Computed values

crystal & space group & system & functional & result & experiment \\
\hline
CuP$_2$MoSe$_6$ & C2/m & - & r2SCAN+rVV10 & net moment 0.04 μB per atom & - \\
C$_{20}$H$_{16}$ & P$\bar{1}$ & under 4.5 GPa pressure & HISS & computed smallest direct gap 3.832 eV; hole mass (harmonic mean over directions) 2.091 m_e & - \\
MgSn$_2$S$_2$Se & I4mm & - & DFT-LDA & computed smallest direct gap 0.333 eV & - \\
MgCdHg2Se4 & I-42m & +3% biaxial strain in the (110) plane & r2SCAN meta-GGA & volume 29.5 Å³ per atom & - \\
neptunium nitride & P6$_3$/mmc & - & DFT (PBEsol) & net moment 1.52 μB per atom & NpN (NaCl type, Fm-3m): saturation moment per atom 0.7 μB (extrapolated to 0 K) \\
PdNi$_2$InSb (palladium nickel indium antimonide) & P3m1 & +3% equibiaxial strain in (0001) & HISS+SOC & density of states within about 0.2 eV of the Fermi level 0.365 states/eV per atom; energy relative to the unstrained cell 25.53 meV/atom; mean in-plane stress, positive in tension 7.942 GPa & - \\
In$_3$GaP$_2$As$_2$ & Amm2 & - & r2SCAN meta-GGA & density 5.068 g/cm³; mean distance to the nearest neighbour 2.500 Å; lattice constant a 4.158 Å; lattice constant b 8.350 Å; lattice constant c 11.81 Å; mean distance from the As site to its 4 nearest neighbours 2.582 Å & - \\
ScVO3 & Pnma & +1% uniaxial strain along [010] & HSE06 hybrid DFT & volume 10.2 Å³ per atom & - \\